First-principles data

B3LYP-D4/C-PCM predicts that the first transition state in the aqueous cleavage of the Ge-N bond of Ge(OH)3-NH2 (a cluster model of the oxidised surface of a nitride of Ge) by HF (3 further explicit waters, etchant at 1 mol/L, associative path; at this point: Ge-F forms) has a Ge-N bond distance (bond to the leaving group) of 1.955 angstrom, a magnitude of the unstable-mode frequency of 97 1/cm, a germanium–fluorine separation along the forming bond of 2.879 angstrom and an angle between the forming bond and the leaving-group bond of 180 degrees.

B3LYP-D4/C-PCM gives the first transition state in the aqueous cleavage of the Ge-N bond of Ge(OH)3-NH2 (a cluster model of the oxidised surface of a nitride of Ge) by HF2⁻ (3 further explicit waters, etchant at 1 mol/L, associative path; at this point: Ge-F forms) a Ge-N bond distance (bond to the leaving group) of 1.963 angstrom, a magnitude of the unstable-mode frequency of 103 1/cm, a germanium–fluorine separation along the forming bond of 2.716 angstrom and an angle between the forming bond and the leaving-group bond of 162 degrees.

PBE0-D3(BJ) predicts that gaseous Ge(acnac)2 (acnac: 4-methylamino-3-penten-2-onato) has a r(Ge-N) between the central atom and the ligand of 2.217 angstrom, a r(Ge-O) between the central atom and the ligand of 1.931 angstrom, an intrinsic atomic orbital (IAO) charge of the central Ge atom of 0.70 e and a Q_Bader of the central Ge of 1.32 e.

B3LYP-D4/C-PCM predicts that the third transition state in the aqueous cleavage of the Ge-N bond of Ge(OH)3-NHGeH3 (a cluster model of germanium oxynitride) by acid hydrolysis with H3O⁺ (3 further explicit waters, etchant at 1 mol/L, associative path; at this point: Ge-N breaks and 2 H transfers) has a Ge-N bond distance (bond to the leaving group) of 3.016 angstrom and a magnitude of the unstable-mode frequency of 126 1/cm.

B3LYP-D4/C-PCM gives the first transition state in the aqueous cleavage of the Ge-N bond of Ge(OH)3-NHGeH3 (a cluster model of germanium oxynitride) by HCl (3 further explicit waters, etchant at 1 mol/L, its parts already together, associative path; at this point: Ge-Cl forms) a Ge-N bond distance (bond to the leaving group) of 1.930 angstrom, a magnitude of the unstable-mode frequency of 81 1/cm, a germanium–chlorine separation along the forming bond of 2.889 angstrom and an angle between the forming bond and the leaving-group bond of 173 degrees.